Relaxed structures from a DFT study of the reaction Zr* + 2 GaCl3(g) → [2 Ga in Zr's place, with 2 Cl adsorbed]* + ZrCl4(g) at a top Zr atom (originally bonded to 6 O) on bare monoclinic ZrO2(-111)

They can include metastable forms and reference structures, such as a clean host or a free molecule. Learned potentials proposed many of the starting structures, and made any amorphous part.

A slab (Cl2Ga2O72Zr35), relaxed in r2SCAN+rVV10 with the first 36 atoms held:
111
Lattice="11.9703 0 0 -4.9808 11.1149 0 0 0 27.5" pbc="T T F"
O 8.003 3.232 6
O 2.352 6.937 6
O -3.298 10.642 6
O 10.682 0.442 6.446
O 5.031 4.147 6.446
O -0.619 7.852 6.446
O 4.436 0.532 6.537
O -1.214 4.237 6.537
O 5.106 7.942 6.537
O 8.232 0.659 6.926
Zr 9.528 2.347 6.899
O 2.582 4.364 6.926
Zr 3.877 6.052 6.899
O -3.069 8.069 6.926
Zr -1.773 9.757 6.899
O 1.8 2.027 7.142
O 8.12 5.732 7.142
O 2.47 9.437 7.142
Zr 3.832 2.599 7.155
Zr -1.819 6.304 7.155
Zr 4.501 10.009 7.155
Zr 6.307 0.128 7.431
Zr 0.589 0.353 7.428
Zr 0.657 3.833 7.431
Zr 6.909 4.058 7.428
Zr 6.976 7.538 7.431
Zr 1.258 7.763 7.428
O 5.876 2.143 7.948
O 0.226 5.848 7.948
O 6.546 9.553 7.948
O -0.562 2.257 8.149
O 5.758 5.962 8.149
O 0.108 9.667 8.149
O 8.593 3.098 8.498
O 2.943 6.803 8.498
O -2.708 10.508 8.498
O 3.774 2.954 9.141
O -1.874 6.669 9.134
O 4.44 10.363 9.139
O 6.696 0.225 9.518
O 1.047 3.92 9.503
O 7.367 7.609 9.517
O 0.25 0.308 9.741
O 6.571 4.001 9.745
O 0.907 7.72 9.726
Zr -0.108 5.778 10.042
Zr 5.547 2.07 10.056
Zr 6.201 9.48 10.06
O 4.248 0.478 10.193
O -1.416 4.189 10.182
O 4.927 7.871 10.189
Zr -0.282 2.305 10.292
Zr 6.05 5.986 10.295
Zr 0.39 9.707 10.286
Zr 8.629 3.584 10.532
Zr 2.971 7.326 10.506
Zr -2.685 11.014 10.507
O 9.747 1.715 10.606
O 4.097 5.421 10.597
O -1.567 9.141 10.607
Zr 2.798 3.846 10.748
Zr 8.458 0.12 10.771
Zr -2.851 7.539 10.754
O 1.778 1.888 11.101
O 8.128 5.562 11.109
O 2.427 9.304 11.073
O 7.302 1.985 11.335
O 1.658 5.7 11.27
O -4.002 9.394 11.286
O -1.076 6.678 11.649
O 4.549 2.937 11.67
O 5.205 10.311 11.675
O -0.169 2.95 12.23
O 6.082 6.493 12.306
O 0.389 10.232 12.309
O 3.276 7.338 12.624
O -2.424 11.091 12.653
O 9.034 3.552 12.755
O 8.111 0.039 12.856
O 2.458 3.782 12.858
O -3.184 7.495 12.852
Zr 1.367 1.855 13.28
Zr 2.059 5.8 13.345
Zr 7.667 2.047 13.435
Zr 7.784 5.537 13.383
Zr 2.085 9.27 13.376
Zr -3.633 9.496 13.362
O 0.176 0.211 13.529
Zr 4.486 3.313 13.645
Ga -1.12 3.923 13.565
O 6.563 3.865 13.587
Zr -1.124 7.073 13.625
O 0.91 7.61 13.647
Zr 5.147 10.605 13.719
O 0.144 5.311 13.801
O 5.721 1.566 13.914
Zr 5.144 7.215 13.911
O 6.438 8.916 13.856
Zr -0.547 10.979 13.909
O -2.268 5.488 14.246
O 3.213 1.792 14.341
O 3.933 5.363 14.265
O -1.754 9.122 14.26
O 3.954 9.071 14.362
O 9.334 1.368 14.549
O -0.125 2.715 14.726
O 6.69 6.35 14.802
O 0.99 10.104 14.794
Ga 10.612 1.903 15.811
Cl 6.16 10.955 16.43
Cl 9.776 3.192 17.29

A slab (Cl2Ga2O72Zr35), relaxed in r2SCAN+rVV10 with the first 36 atoms held:
111
Lattice="11.9703 0 0 -4.9808 11.1149 0 0 0 27.5" pbc="T T F"
O 8.003 3.232 6
O 2.352 6.937 6
O -3.298 10.642 6
O 10.682 0.442 6.446
O 5.031 4.147 6.446
O -0.619 7.852 6.446
O 4.436 0.532 6.537
O -1.214 4.237 6.537
O 5.106 7.942 6.537
O 8.232 0.659 6.926
Zr 9.528 2.347 6.899
O 2.582 4.364 6.926
Zr 3.877 6.052 6.899
O -3.069 8.069 6.926
Zr -1.773 9.757 6.899
O 1.8 2.027 7.142
O 8.12 5.732 7.142
O 2.47 9.437 7.142
Zr 3.832 2.599 7.155
Zr -1.819 6.304 7.155
Zr 4.501 10.009 7.155
Zr 6.307 0.128 7.431
Zr 0.589 0.353 7.428
Zr 0.657 3.833 7.431
Zr 6.909 4.058 7.428
Zr 6.976 7.538 7.431
Zr 1.258 7.763 7.428
O 5.876 2.143 7.948
O 0.226 5.848 7.948
O 6.546 9.553 7.948
O -0.562 2.257 8.149
O 5.758 5.962 8.149
O 0.108 9.667 8.149
O 8.593 3.098 8.498
O 2.943 6.803 8.498
O -2.708 10.508 8.498
O 3.793 3.009 9.126
O -1.876 6.681 9.139
O 4.454 10.38 9.138
O 6.699 0.234 9.508
O 1.044 3.914 9.507
O 7.37 7.625 9.521
O 0.264 0.307 9.73
O 6.563 4.018 9.743
O 0.913 7.726 9.723
Zr 6.202 9.475 10.046
O 4.236 0.475 10.092
Zr 5.548 2.076 10.059
Zr -0.123 5.783 10.058
O -1.387 4.163 10.217
O 4.918 7.882 10.185
Zr -0.279 2.287 10.262
Zr 6.065 5.999 10.329
Zr 0.397 9.708 10.291
Zr 8.609 3.609 10.529
Zr 2.959 7.335 10.511
Zr -2.659 11.012 10.473
O 9.735 1.734 10.579
Zr 2.803 3.868 10.728
O 4.115 5.44 10.672
O -1.543 9.137 10.686
Zr 8.438 0.172 10.761
Zr -2.862 7.506 10.786
O 2.471 9.33 11.035
O 1.831 1.906 11.06
O 8.14 5.587 11.097
O 7.3 2.013 11.309
O 1.648 5.693 11.276
O -4 9.41 11.312
O 4.46 2.861 11.659
O -1.133 6.578 11.668
O 5.249 10.362 11.666
O 0.467 10.49 12.234
O -0.222 2.553 12.287
O 6.183 6.639 12.307
O 2.591 0.022 12.623
O 9.025 3.63 12.715
O 3.336 7.369 12.655
O 8.078 0.084 12.841
O 2.406 3.837 12.872
O -3.154 7.501 12.908
O 0.875 7.768 12.956
Zr 1.54 1.803 13.207
O 6.478 3.98 13.167
Zr 2.142 9.336 13.286
Zr 2.092 5.873 13.361
Zr -3.605 9.527 13.369
Zr 7.636 2.126 13.49
Zr 7.873 5.533 13.51
Ga 10.527 2.935 13.601
Zr 4.53 3.412 13.599
Zr -1.025 7.292 13.593
Zr 5.209 10.657 13.645
O 0.308 0.252 13.803
Zr 5.204 7.27 13.892
O 6.504 8.969 13.943
Zr -0.479 11.069 13.87
O 5.752 1.674 14.018
O 9.61 1.439 14.173
O 3.967 5.411 14.219
O -1.695 9.209 14.213
O 3.278 1.826 14.324
O 4.002 9.15 14.325
O -2.047 5.705 14.442
O 0.517 6.056 14.63
O 0.981 10.043 14.727
O -0.149 3.324 14.796
O 6.698 6.341 14.828
Ga -0.668 4.906 15.527
Cl 8.044 3.545 15.595
Cl -0.821 5.235 17.612

A slab (Cl2Ga2O72Zr35), relaxed in r2SCAN+rVV10 with the first 36 atoms held:
111
Lattice="11.9703 0 0 -4.9808 11.1149 0 0 0 27.5" pbc="T T F"
O 8.003 3.232 6
O 2.352 6.937 6
O -3.298 10.642 6
O 10.682 0.442 6.446
O 5.031 4.147 6.446
O -0.619 7.852 6.446
O 4.436 0.532 6.537
O -1.214 4.237 6.537
O 5.106 7.942 6.537
O 8.232 0.659 6.926
Zr 9.528 2.347 6.899
O 2.582 4.364 6.926
Zr 3.877 6.052 6.899
O -3.069 8.069 6.926
Zr -1.773 9.757 6.899
O 1.8 2.027 7.142
O 8.12 5.732 7.142
O 2.47 9.437 7.142
Zr 3.832 2.599 7.155
Zr -1.819 6.304 7.155
Zr 4.501 10.009 7.155
Zr 6.307 0.128 7.431
Zr 0.589 0.353 7.428
Zr 0.657 3.833 7.431
Zr 6.909 4.058 7.428
Zr 6.976 7.538 7.431
Zr 1.258 7.763 7.428
O 5.876 2.143 7.948
O 0.226 5.848 7.948
O 6.546 9.553 7.948
O -0.562 2.257 8.149
O 5.758 5.962 8.149
O 0.108 9.667 8.149
O 8.593 3.098 8.498
O 2.943 6.803 8.498
O -2.708 10.508 8.498
O 3.774 2.956 9.137
O -1.882 6.653 9.135
O 4.435 10.356 9.136
O 6.692 0.221 9.518
O 1.04 3.912 9.509
O 7.37 7.611 9.515
O 0.252 0.311 9.737
O 6.569 4.001 9.748
O 0.908 7.724 9.719
Zr -0.111 5.779 10.041
Zr 6.203 9.477 10.042
Zr 5.557 2.069 10.064
O 4.25 0.474 10.194
O 4.931 7.871 10.187
Zr -0.284 2.303 10.306
O -1.402 4.183 10.255
Zr 6.056 5.984 10.302
Zr 0.386 9.705 10.286
Zr 8.613 3.567 10.549
Zr 2.974 7.33 10.502
Zr -2.684 11.009 10.494
O 9.741 1.712 10.581
O 4.109 5.416 10.612
O -1.579 9.148 10.596
Zr 2.802 3.843 10.741
Zr 8.437 0.142 10.772
Zr -2.858 7.541 10.758
O 1.784 1.882 11.103
O 8.137 5.556 11.116
O 2.425 9.304 11.079
O 7.3 1.988 11.344
O 1.667 5.701 11.253
O -4.013 9.404 11.3
O -1.061 6.725 11.625
O 5.224 10.332 11.648
O 4.519 2.905 11.659
O -0.192 2.813 12.299
O 6.106 6.531 12.305
O 0.372 10.21 12.319
O 3.276 7.33 12.612
O -2.448 11.105 12.652
O 8.089 0.049 12.839
O 9.043 3.517 12.777
O 2.446 3.768 12.859
O -3.177 7.501 12.85
Zr 1.408 1.807 13.266
Zr 2.059 5.797 13.33
O 6.53 3.874 13.431
Zr 7.788 5.52 13.399
Zr 2.094 9.27 13.376
Zr -3.613 9.488 13.384
Zr 7.696 2.045 13.548
Zr 4.501 3.319 13.625
Ga -1.145 3.92 13.564
Zr -1.109 7.081 13.602
O 0.134 5.303 13.67
O 0.935 7.603 13.707
Zr 5.184 10.554 13.65
O 0.218 0.198 13.756
O 5.739 1.581 13.94
Zr 5.145 7.19 13.913
O 6.471 8.895 13.916
Zr -0.529 10.983 13.924
O -2.252 5.532 14.222
O 3.228 1.782 14.341
O 3.94 5.354 14.251
O -1.741 9.14 14.266
O 3.97 9.05 14.34
O 9.419 1.116 14.56
O 6.675 6.308 14.812
O 1.011 10.123 14.798
O -0.341 2.875 14.889
Ga 10.319 2.089 15.849
Cl 8.345 3.298 16.003
Cl 10.841 1.002 17.601

A slab (Cl2Ga2O72Zr35), relaxed in r2SCAN+rVV10 with the first 36 atoms held:
111
Lattice="11.9703 0 0 -4.9808 11.1149 0 0 0 27.5" pbc="T T F"
O 8.003 3.232 6
O 2.352 6.937 6
O -3.298 10.642 6
O 10.682 0.442 6.446
O 5.031 4.147 6.446
O -0.619 7.852 6.446
O 4.436 0.532 6.537
O -1.214 4.237 6.537
O 5.106 7.942 6.537
O 8.232 0.659 6.926
Zr 9.528 2.347 6.899
O 2.582 4.364 6.926
Zr 3.877 6.052 6.899
O -3.069 8.069 6.926
Zr -1.773 9.757 6.899
O 1.8 2.027 7.142
O 8.12 5.732 7.142
O 2.47 9.437 7.142
Zr 3.832 2.599 7.155
Zr -1.819 6.304 7.155
Zr 4.501 10.009 7.155
Zr 6.307 0.128 7.431
Zr 0.589 0.353 7.428
Zr 0.657 3.833 7.431
Zr 6.909 4.058 7.428
Zr 6.976 7.538 7.431
Zr 1.258 7.763 7.428
O 5.876 2.143 7.948
O 0.226 5.848 7.948
O 6.546 9.553 7.948
O -0.562 2.257 8.149
O 5.758 5.962 8.149
O 0.108 9.667 8.149
O 8.593 3.098 8.498
O 2.943 6.803 8.498
O -2.708 10.508 8.498
O 3.775 2.957 9.137
O -1.882 6.652 9.135
O 4.435 10.356 9.137
O 6.692 0.221 9.518
O 1.04 3.912 9.51
O 7.37 7.611 9.515
O 0.252 0.312 9.738
O 6.569 4.001 9.747
O 0.909 7.724 9.719
Zr -0.111 5.779 10.041
Zr 6.203 9.477 10.043
Zr 5.556 2.069 10.064
O 4.25 0.474 10.195
O 4.931 7.871 10.187
Zr -0.284 2.303 10.308
O -1.402 4.183 10.258
Zr 6.056 5.984 10.302
Zr 0.386 9.705 10.287
Zr 8.612 3.568 10.55
Zr 2.974 7.33 10.501
Zr -2.684 11.008 10.492
O 9.741 1.712 10.58
O 4.109 5.417 10.612
O -1.579 9.147 10.594
Zr 2.803 3.845 10.74
Zr 8.438 0.143 10.772
Zr -2.858 7.541 10.758
O 1.784 1.882 11.102
O 8.136 5.556 11.116
O 2.425 9.304 11.079
O 7.3 1.988 11.343
O 1.667 5.701 11.252
O -4.013 9.405 11.3
O -1.062 6.726 11.624
O 5.224 10.334 11.649
O 4.519 2.905 11.658
O -0.194 2.805 12.305
O 6.105 6.532 12.305
O 0.372 10.208 12.319
O 3.274 7.331 12.613
O -2.448 11.104 12.65
O 8.09 0.05 12.839
O 9.042 3.517 12.777
O -3.178 7.501 12.849
O 2.445 3.768 12.858
Zr 1.413 1.802 13.259
Zr 2.057 5.797 13.33
O 6.528 3.874 13.427
Zr 7.786 5.52 13.4
Zr 2.096 9.267 13.374
Zr -3.614 9.487 13.383
Zr 7.695 2.044 13.549
Zr 4.5 3.318 13.624
Ga -1.149 3.918 13.568
Zr -1.111 7.081 13.602
O 0.131 5.301 13.665
O 0.934 7.602 13.708
Zr 5.184 10.557 13.652
O 0.22 0.199 13.758
O 5.737 1.58 13.939
Zr 5.143 7.191 13.912
O 6.47 8.896 13.916
Zr -0.527 10.982 13.925
O 3.939 5.355 14.249
O -2.255 5.534 14.223
O 3.228 1.78 14.34
O -1.742 9.139 14.264
O 3.971 9.052 14.34
O 9.413 1.116 14.565
O 6.673 6.308 14.812
O 1.012 10.122 14.798
O -0.359 2.885 14.904
Ga 10.302 2.095 15.858
Cl 8.322 3.298 15.999
Cl 10.807 1.017 17.621

A slab (Cl2Ga2O72Zr35), relaxed in r2SCAN+rVV10 with the first 36 atoms held:
111
Lattice="11.9703 0 0 -4.9808 11.1149 0 0 0 27.5" pbc="T T F"
O 8.003 3.232 6
O 2.352 6.937 6
O -3.298 10.642 6
O 10.682 0.442 6.446
O 5.031 4.147 6.446
O -0.619 7.852 6.446
O 4.436 0.532 6.537
O -1.214 4.237 6.537
O 5.106 7.942 6.537
O 8.232 0.659 6.926
Zr 9.528 2.347 6.899
O 2.582 4.364 6.926
Zr 3.877 6.052 6.899
O -3.069 8.069 6.926
Zr -1.773 9.757 6.899
O 1.8 2.027 7.142
O 8.12 5.732 7.142
O 2.47 9.437 7.142
Zr 3.832 2.599 7.155
Zr -1.819 6.304 7.155
Zr 4.501 10.009 7.155
Zr 6.307 0.128 7.431
Zr 0.589 0.353 7.428
Zr 0.657 3.833 7.431
Zr 6.909 4.058 7.428
Zr 6.976 7.538 7.431
Zr 1.258 7.763 7.428
O 5.876 2.143 7.948
O 0.226 5.848 7.948
O 6.546 9.553 7.948
O -0.562 2.257 8.149
O 5.758 5.962 8.149
O 0.108 9.667 8.149
O 8.593 3.098 8.498
O 2.943 6.803 8.498
O -2.708 10.508 8.498
O 3.782 2.988 9.135
O -1.878 6.688 9.137
O 4.463 10.387 9.127
O 6.691 0.238 9.507
O 1.051 3.91 9.507
O 7.379 7.616 9.522
O 0.262 0.31 9.744
O 6.574 4.02 9.735
O 0.904 7.722 9.73
Zr 5.524 2.075 10.046
Zr -0.112 5.785 10.045
O 4.231 0.48 10.143
Zr 6.232 9.466 10.06
O -1.401 4.166 10.158
O 4.929 7.878 10.175
Zr -0.267 2.288 10.265
Zr 6.055 6 10.305
Zr 0.39 9.719 10.316
Zr 8.632 3.62 10.505
Zr 2.96 7.334 10.51
Zr -2.682 10.998 10.516
O 9.745 1.736 10.644
O 4.11 5.439 10.632
Zr 8.448 0.134 10.72
Zr 2.801 3.868 10.748
O -1.546 9.134 10.657
Zr -2.859 7.542 10.795
O 2.453 9.324 11.025
O 1.83 1.903 11.104
O 8.136 5.581 11.105
O 7.287 2.01 11.299
O 1.66 5.691 11.271
O -3.997 9.403 11.324
O 5.194 10.302 11.637
O 4.548 2.949 11.672
O -1.14 6.553 11.652
O -0.183 2.77 12.242
O 6.161 6.557 12.317
O 0.443 10.443 12.284
O 3.38 7.355 12.636
O 2.578 0.013 12.67
O 8.975 3.63 12.73
O 8.088 0.046 12.805
O 2.431 3.852 12.871
O -3.167 7.494 12.922
O 0.918 7.693 13.007
Zr 1.487 1.833 13.27
Zr 2.105 9.323 13.309
Zr 7.592 2.046 13.357
Zr 7.887 5.587 13.419
Zr 2.139 5.865 13.363
O 0.132 0.316 13.473
Ga 10.515 2.918 13.54
O 6.581 3.923 13.523
Zr -3.567 9.554 13.511
Zr 4.535 3.401 13.635
Zr -0.996 7.162 13.578
Zr 5.167 10.663 13.608
Zr 5.219 7.278 13.908
O 6.478 8.993 13.915
O 5.767 1.615 14.046
O -1.514 9.049 13.997
Zr -0.542 11.014 13.964
O 9.483 1.515 14.218
O 3.31 1.894 14.273
O 3.994 5.416 14.254
O 3.985 9.139 14.33
O -2.061 5.528 14.442
O 0.541 5.932 14.635
O -0.113 3.148 14.771
O 6.76 6.363 14.81
O 0.997 10.034 14.769
Ga -0.603 4.758 15.499
Cl -2.98 10.73 15.724
Cl -0.873 4.95 17.588
